Simulation summary

formula; space group; method; result
RbCuSb2Se4·H2O; Pnma; DFT-r2SCAN; VB1–VB2 splitting 0.00 eV
Ga3Ta2Hf3; P63/mcm; DFT-r2SCAN; bulk elastic modulus 155 GPa